DFT results

revPBE predicts that trigonal Na2Li2SeS3 in P3m1, trigonal (remark: doubtful: the cell and its end members may not have kept one structure) has an E_mix (ref. NaLiS2 and NaLiSe2, both P3m1) of 1.160 meV per atom.
revPBE predicts that Na2Li2Se3S in P3m1 (remark: doubtful: the cell and its end members may not have kept one structure) has an E_mix (ref. NaLiS2 and NaLiSe2, both P3m1) of 17.18 meV per atom.